[DFT (PBEsol)] Ta₄GaC₂P in P6̄m2: heat of formation = -0.72 eV/atom
[HSE06+D3(BJ)] ZrTiSe4 in P2/m: lowest zone-center optical phonon frequency (negative if imaginary) = 38.59 cm⁻¹
[HSE06 hybrid DFT] SnB₂O₃Cl₂ in P31m: electron effective mass m* = 0.70 m0
[DFT (PBEsol)] Na₂MgSnSe₄ in I4̄: calculated E_gap = 1.65 eV